formula, case, theory, remark, result
an isolated pair of neutral Ge and As atoms, "lowest electronic state found, relative to the separate atoms", scalar-relativistic PBE0, not checked against measurements, interaction energy (0.25 Å apart) 10700.0 eV; interaction energy (0.3 Å apart) 7009.2 eV; interaction energy (0.35 Å apart) 4629.8 eV; interaction energy (0.4 Å apart) 3199.9 eV; interaction energy (0.45 Å apart) 2298.9 eV; interaction energy (0.5 Å apart) 1673.5 eV
pair of neutral O and Re atoms in vacuum, "pair energy minus the sum of the isolated-atom energies, lowest state found", scalar-relativistic MP2, not checked against measurements, interaction energy (0.6 Å apart) 475.7 eV; interaction energy (0.7 Å apart) 260.3 eV
pair of neutral N and Ca atoms in vacuum, "pair energy minus the sum of the isolated-atom energies, lowest state found", scalar-relativistic LDA, not checked against measurements, interaction energy (0.35 Å apart) 914.9 eV; interaction energy (0.4 Å apart) 662.3 eV; interaction energy (0.45 Å apart) 496.0 eV; interaction energy (0.6 Å apart) 216.3 eV; interaction energy (0.7 Å apart) 120.3 eV; interaction energy (0.8 Å apart) 66.59 eV
pair of neutral Hf and W atoms in vacuum, "pair energy minus the sum of the isolated-atom energies, lowest state found", scalar-relativistic PBE0, "not checked against measurements; lacks spin-orbit coupling, which matters here", interaction energy (1.8 Å apart) 1.300 eV; interaction energy (2 Å apart) -1.874 eV; interaction energy (2.2 Å apart) -2.654 eV
an isolated pair of neutral N and Mo atoms, "lowest electronic state found, relative to the separate atoms", scalar-relativistic PBE0, not checked against measurements, interaction energy (0.45 Å apart) 823.1 eV; interaction energy (0.5 Å apart) 611.2 eV; interaction energy (0.6 Å apart) 348.7 eV; interaction energy (0.7 Å apart) 199.0 eV; interaction energy (0.8 Å apart) 110.4 eV; interaction energy (0.9 Å apart) 59.90 eV
pair of neutral Mg and Pb atoms in vacuum, "pair energy minus the sum of the isolated-atom energies, lowest state found", scalar-relativistic Hartree-Fock, "not checked against measurements; lacks spin-orbit coupling, which matters here", interaction energy (1 Å apart) 132.6 eV; interaction energy (1.1 Å apart) 86.32 eV; interaction energy (1.2 Å apart) 57.53 eV; interaction energy (1.3 Å apart) 39.24 eV; interaction energy (1.4 Å apart) 27.26 eV; interaction energy (1.5 Å apart) 19.21 eV
pair of neutral Xe and W atoms in vacuum, "pair energy minus the sum of the isolated-atom energies, lowest state found", scalar-relativistic PBE0, "not checked against measurements; lacks spin-orbit coupling, which matters here", interaction energy (1.2 Å apart) 141.3 eV; interaction energy (1.3 Å apart) 96.51 eV; interaction energy (1.4 Å apart) 65.90 eV; interaction energy (1.5 Å apart) 44.68 eV; interaction energy (1.6 Å apart) 30.28 eV; interaction energy (1.8 Å apart) 13.95 eV
pair of neutral Mg and Sn atoms in vacuum, "pair energy minus the sum of the isolated-atom energies, lowest state found", scalar-relativistic LDA, not checked against measurements, interaction energy (1.1 Å apart) 65.96 eV; interaction energy (1.2 Å apart) 43.71 eV; interaction energy (1.3 Å apart) 29.74 eV; interaction energy (1.4 Å apart) 20.52 eV; interaction energy (1.5 Å apart) 14.24 eV; interaction energy (1.6 Å apart) 9.805 eV
pair of neutral V and La atoms in vacuum, "pair energy minus the sum of the isolated-atom energies, lowest state found", scalar-relativistic CCSD(T), not checked against measurements, interaction energy (0.9 Å apart) 247.5 eV; interaction energy (1 Å apart) 153.6 eV; interaction energy (1.1 Å apart) 97.81 eV; interaction energy (1.2 Å apart) 63.38 eV; interaction energy (1.3 Å apart) 40.13 eV; interaction energy (1.4 Å apart) 25.06 eV
pair of neutral V and Pb atoms in vacuum, "pair energy minus the sum of the isolated-atom energies, lowest state found", scalar-relativistic r2SCAN, "not checked against measurements; r2SCAN's free V atom has a configuration that isn't the lowest in CCSD(T); lacks spin-orbit coupling, which matters here", interaction energy (1.6 Å apart) 16.15 eV; interaction energy (1.8 Å apart) 6.296 eV; interaction energy (2 Å apart) 1.666 eV; interaction energy (2.2 Å apart) -0.290 eV; interaction energy (2.4 Å apart) -1.244 eV
an isolated pair of neutral K and Sb atoms, "lowest electronic state found, relative to the separate atoms", scalar-relativistic Hartree-Fock, not checked against measurements, interaction energy (0.6 Å apart) 1015.7 eV; interaction energy (0.7 Å apart) 603.4 eV; interaction energy (0.8 Å apart) 379.5 eV; interaction energy (0.9 Å apart) 251.9 eV; interaction energy (1 Å apart) 173.1 eV; interaction energy (1.1 Å apart) 120.8 eV
pair of neutral Cs and Pt atoms in vacuum, "pair energy minus the sum of the isolated-atom energies, lowest state found", scalar-relativistic Hartree-Fock, "not checked against measurements; lacks spin-orbit coupling, which matters here", interaction energy (2 Å apart) 3.358 eV; interaction energy (2.2 Å apart) 1.079 eV; interaction energy (2.4 Å apart) 0.317 eV
pair of neutral Kr and Pt atoms in vacuum, "pair energy minus the sum of the isolated-atom energies, lowest state found", scalar-relativistic PBE0, not checked against measurements, interaction energy (0.8 Å apart) 606.5 eV; interaction energy (0.9 Å apart) 372.0 eV; interaction energy (1 Å apart) 229.8 eV
pair of neutral In and Te atoms in vacuum, "pair energy minus the sum of the isolated-atom energies, lowest state found", scalar-relativistic Hartree-Fock, not checked against measurements, interaction energy (0.8 Å apart) 737.1 eV; interaction energy (0.9 Å apart) 474.2 eV; interaction energy (1 Å apart) 301.5 eV; interaction energy (1.1 Å apart) 192.0 eV; interaction energy (1.2 Å apart) 123.7 eV; interaction energy (1.3 Å apart) 80.80 eV
pair of neutral V and Se atoms in vacuum, "pair energy minus the sum of the isolated-atom energies, lowest state found", scalar-relativistic r2SCAN, not checked against measurements; r2SCAN's free V atom has a configuration that isn't the lowest in CCSD(T), interaction energy (1.5 Å apart) 8.905 eV; interaction energy (1.6 Å apart) 3.851 eV; interaction energy (1.8 Å apart) -1.627 eV; interaction energy (2 Å apart) -3.656 eV
pair of neutral Si and Ag atoms in vacuum, "pair energy minus the sum of the isolated-atom energies, lowest state found", scalar-relativistic ωB97M-V, not checked against measurements, interaction energy (1.1 Å apart) 63.09 eV; interaction energy (1.2 Å apart) 39.47 eV; interaction energy (1.3 Å apart) 24.90 eV; interaction energy (1.4 Å apart) 15.67 eV; interaction energy (1.5 Å apart) 9.535 eV; interaction energy (1.6 Å apart) 5.481 eV
an isolated pair of neutral Sc and As atoms, "lowest electronic state found, relative to the separate atoms", scalar-relativistic CCSD(T), not checked against measurements, interaction energy (1.2 Å apart) 47.33 eV; interaction energy (1.4 Å apart) 20.23 eV; interaction energy (1.5 Å apart) 12.87 eV; interaction energy (1.6 Å apart) 7.893 eV; interaction energy (1.8 Å apart) 1.802 eV; interaction energy (2 Å apart) -1.028 eV
an isolated pair of neutral Rb and Rh atoms, "lowest electronic state found, relative to the separate atoms", scalar-relativistic PBE0, not checked against measurements, interaction energy (1.3 Å apart) 44.92 eV; interaction energy (1.4 Å apart) 27.76 eV; interaction energy (1.5 Å apart) 16.75 eV; interaction energy (1.6 Å apart) 9.718 eV; interaction energy (1.8 Å apart) 2.588 eV; interaction energy (2 Å apart) 0.146 eV
pair of neutral C and Sn atoms in vacuum, "pair energy minus the sum of the isolated-atom energies, lowest state found", scalar-relativistic CCSD(T), not checked against measurements, interaction energy (1.6 Å apart) -0.414 eV; interaction energy (1.8 Å apart) -2.435 eV
pair of neutral Ti and Cr atoms in vacuum, "pair energy minus the sum of the isolated-atom energies, lowest state found", scalar-relativistic r2SCAN, not checked against measurements; r2SCAN's free Ti atom has a configuration that isn't the lowest in CCSD(T), interaction energy (0.8 Å apart) 157.2 eV; interaction energy (0.9 Å apart) 90.30 eV; interaction energy (1 Å apart) 52.60 eV; interaction energy (1.1 Å apart) 30.05 eV; interaction energy (1.2 Å apart) 16.32 eV; interaction energy (1.3 Å apart) 8.106 eV
an isolated pair of neutral He and Xe atoms, "lowest electronic state found, relative to the separate atoms", scalar-relativistic Hartree-Fock, the same calculation in r2SCAN missed its lab check on noble gases' repulsion below 80 eV, interaction energy (1.4 Å apart) 10.70 eV; interaction energy (1.5 Å apart) 8.103 eV; interaction energy (1.6 Å apart) 6.103 eV; interaction energy (1.8 Å apart) 3.399 eV; interaction energy (2 Å apart) 1.851 eV; interaction energy (2.2 Å apart) 0.990 eV
pair of neutral S and Bi atoms in vacuum, "pair energy minus the sum of the isolated-atom energies, lowest state found", scalar-relativistic CCSD(T), "not checked against measurements; lacks spin-orbit coupling, which matters here", interaction energy (1 Å apart) 165.6 eV; interaction energy (1.1 Å apart) 110.1 eV; interaction energy (1.2 Å apart) 73.86 eV; interaction energy (1.3 Å apart) 49.24 eV; interaction energy (1.4 Å apart) 32.14 eV; interaction energy (1.5 Å apart) 20.19 eV
pair of neutral Li and Hf atoms in vacuum, "pair energy minus the sum of the isolated-atom energies, lowest state found", scalar-relativistic Hartree-Fock, not checked against measurements, interaction energy (0.4 Å apart) 680.4 eV; interaction energy (0.45 Å apart) 489.3 eV; interaction energy (0.5 Å apart) 358.7 eV; interaction energy (0.6 Å apart) 204.4 eV
an isolated pair of neutral In and I atoms, "lowest electronic state found, relative to the separate atoms", scalar-relativistic Hartree-Fock, not checked against measurements, interaction energy (1.4 Å apart) 57.16 eV; interaction energy (1.5 Å apart) 38.70 eV; interaction energy (1.6 Å apart) 26.12 eV; interaction energy (1.8 Å apart) 11.20 eV; interaction energy (2 Å apart) 3.729 eV; interaction energy (2.2 Å apart) 0.025 eV
single gas-phase pair of neutral Au atoms, "pair energy minus the sum of the isolated-atom energies, lowest state found", scalar-relativistic MP2, not checked against measurements, interaction energy (1.4 Å apart) 62.02 eV; interaction energy (1.5 Å apart) 39.02 eV; interaction energy (1.6 Å apart) 23.97 eV; interaction energy (1.8 Å apart) 7.676 eV; interaction energy (2 Å apart) 0.812 eV; interaction energy (2.2 Å apart) -1.773 eV
an isolated pair of neutral Sc and Co atoms, "lowest electronic state found, relative to the separate atoms", scalar-relativistic ωB97M-V, not checked against measurements, interaction energy (1.1 Å apart) 30.85 eV; interaction energy (1.2 Å apart) 16.62 eV; interaction energy (1.3 Å apart) 8.243 eV; interaction energy (1.4 Å apart) 3.566 eV; interaction energy (1.5 Å apart) 1.129 eV; interaction energy (1.6 Å apart) -0.008 eV
pair of neutral Cr and Hf atoms in vacuum, "pair energy minus the sum of the isolated-atom energies, lowest state found", scalar-relativistic MP2, not checked against measurements, interaction energy (0.8 Å apart) 350.1 eV; interaction energy (0.9 Å apart) 197.5 eV
an isolated pair of neutral As and Nb atoms, "lowest electronic state found, relative to the separate atoms", scalar-relativistic ωB97M-V, not checked against measurements, interaction energy (0.3 Å apart) 8570.6 eV; interaction energy (0.35 Å apart) 5769.1 eV; interaction energy (0.4 Å apart) 3990.8 eV; interaction energy (0.45 Å apart) 2873.1 eV; interaction energy (0.5 Å apart) 2124.1 eV; interaction energy (0.6 Å apart) 1123.0 eV
pair of neutral Ti and Sr atoms in vacuum, "pair energy minus the sum of the isolated-atom energies, lowest state found", scalar-relativistic PBE0, not checked against measurements, interaction energy (1.2 Å apart) 56.02 eV; interaction energy (1.3 Å apart) 37.39 eV; interaction energy (1.4 Å apart) 25.03 eV; interaction energy (1.5 Å apart) 16.75 eV; interaction energy (1.6 Å apart) 11.22 eV; interaction energy (1.8 Å apart) 5.171 eV
pair of neutral O and Kr atoms in vacuum, "pair energy minus the sum of the isolated-atom energies, lowest state found", scalar-relativistic r2SCAN, not checked against measurements, interaction energy (0.15 Å apart) 9611.1 eV; interaction energy (0.2 Å apart) 5568.0 eV; interaction energy (0.25 Å apart) 3593.0 eV; interaction energy (0.3 Å apart) 2383.3 eV; interaction energy (0.35 Å apart) 1625.1 eV; interaction energy (0.4 Å apart) 1141.8 eV
pair of neutral Ni and Ge atoms in vacuum, "pair energy minus the sum of the isolated-atom energies, lowest state found", scalar-relativistic r2SCAN, not checked against measurements, interaction energy (0.25 Å apart) 9273.2 eV; interaction energy (0.3 Å apart) 6059.6 eV; interaction energy (0.35 Å apart) 4100.6 eV; interaction energy (0.4 Å apart) 2760.2 eV; interaction energy (0.45 Å apart) 1919.5 eV; interaction energy (0.5 Å apart) 1380.9 eV
pair of neutral Cl and Tl atoms in vacuum, "pair energy minus the sum of the isolated-atom energies, lowest state found", scalar-relativistic LDA, not checked against measurements, interaction energy (0.7 Å apart) 653.6 eV; interaction energy (0.8 Å apart) 393.1 eV; interaction energy (0.9 Å apart) 242.2 eV